Computed values

Task: estimate the MACE-MPA-0 (machine-learned potential) result for SnO₂ (stannic oxide) [P3̄m1] (remark: doubtful: it includes the strain energy of another functional's geometry).
Answer: formation enthalpy -1.62 eV/atom
As measured, SnO2 (tetragonal, P42/mnm) has a formation enthalpy of -580.7 kJ/mol (298 K).

Q: What does HSE give for HfTiW₂Si₄ [Pmmm]?
A: The formation enthalpy is -0.16 eV/atom.

Q: What does r²SCAN give for BaNiPb₃ [I4mm]?
A: The formation enthalpy is -0.39 eV/atom.

Task: estimate the HSE result for Sr₂CaB₆O₁₂ [R3̄].
Answer: formation enthalpy -2.83 eV/atom

Task: estimate the LDA result for CdZn4Se3Te2 [Cm] (remark: doubtful: it includes the strain energy of another functional's geometry).
Answer: formation enthalpy -0.50 eV/atom

Q: What does PET-OMat-S (machine-learned potential) give for Zr₂IrNi [Amm2]?
A: The formation enthalpy is -0.70 eV/atom.

Task: estimate the BEEF-vdW result for LaInZnTe₃ [Cmcm] (remark: doubtful: it includes the strain energy of another functional's geometry).
Answer: formation enthalpy -0.86 eV/atom

Q: What does optB88-vdW give for TiAu6Pb [C2/m] (remark: doubtful: it includes the strain energy of another functional's geometry)?
A: The formation enthalpy is -0.11 eV/atom.

Task: estimate the GGA-PBEsol result for Mg2Hg2ZnTe5 [R3m] (R3m order with 12% unlike pairs).
Answer: formation enthalpy -0.44 eV/atom

Task: estimate the GGA-PBEsol result for Ca₂V₂S₃O₃ [Fmm2] (remark: not the ground state).
Answer: formation enthalpy -2.00 eV/atom

Task: estimate the HSE result for Ba₂ZrGeO₆ [P4/mmm].
Answer: formation enthalpy -2.87 eV/atom

Q: What does HSE give for CrIr3 [Pm-3m] (remark: doubtful: it includes the strain energy of another functional's geometry)?
A: The formation enthalpy is -0.21 eV/atom.